Computed values

compound  space group  case  theory  nearest-neighbour distance d_NN of Rh (neighbour: O), charge 0 [Å]  displacement of Rh from the lattice site in charge state 0 [Å]  nearest-neighbour distance d_NN of Rh (neighbour: O), charge -1 [Å]  displacement of Rh from the lattice site in charge state -1 [Å]
alpha-quartz GeO2  P3121  Rh on Ge's site  HSE06  1.85  0.39  1.93  0.08